PbMgSeS [I4$_{1}$md, No. 109]; r2SCAN; reciprocal of the direction-averaged inverse hole effective mass: 0.242 mₑ